DFT results

HSE06 gives tetragonal KNi₂F₆ (I-4m2) a calculated band gap of 2.1 eV. HSE06 gives CsAgBi2S4 (Cmc21) a calculated band gap of 1.5 eV. PBE gives hexagonal RbSnAs (P6₃mc) a calculated band gap of 0.3 eV. r2SCANh gives trigonal Li₄Mg₂P₂Te (P3m1) a calculated band gap of 2.5 eV.